Task: estimate the r2SCAN+rVV10 result for Cu$_{2}$AuGeTe$_{4}$ [No. 121].
Answer: atomic volume 27.0 Å3/atom

Q: What does r2SCAN+rVV10 give for KAgYCl$_{6}$ [No. 5]?
A: The atomic volume is 29.3 Å3/atom.

Q: What does r2SCAN give for TiNbGe2As2 [P4mm]?
A: The atomic volume is 16.8 Å3/atom.

Q: What does r2SCAN give for Pd$_{2}$Pt$_{7}$ [No. 162]?
A: The atomic volume is 15.2 Å3/atom.